Simulation summary

With r2SCAN, we obtain for interstitial F next to interstitial H in monoclinic HfO2 (P21/c) (net spin 1 μB at charge -1 and 0 μB at charge -2, in a metastable form at charge -2) (remark: one charge is never the lowest (negative U); the pair isn't bound at some charges; one charge would lose its carrier to a band; this method missed its lab check) an E(−/2−) - E<sub>VBM</sub> of 4.90 eV and an E<sub>CBM</sub> - E(−/2−) of -0.31 eV.
Calculations on a vacancy of Se in free-standing monolayer WSe2 (2H) under 2% biaxial compression with HSE06 (remark: such values missed their lab check) yield an E(0/−) - E<sub>VBM</sub> of 1.79 eV, an E<sub>CBM</sub> - E(0/−) of 0.37 eV and an absolute (0/-1) transition level (vacuum level = 0) of -3.62 eV.
Calculations on P on Si's site next to interstitial H in β-Si3N4 (P63/m) (net spin 0 μB at charge 0 and 1 μB at charge -1) with DD-r²SCAN (remark: it has rearranged away from the named sites; one charge is never the lowest (negative U)) yield an E(0/−) - E<sub>VBM</sub> of 4.99 eV and an E<sub>CBM</sub> - E(0/−) of 1.96 eV.
Calculations on interstitial B in 3C-SiC (F-43m) with DD-RSH-CAM + a hydrogenic model with r²SCAN's band mass (remark: a lower state may be missing; this method missed its lab check) yield an E(+/0) - E<sub>VBM</sub> of 2.40 eV and an E<sub>CBM</sub> - E(+/0) of 0.04 eV.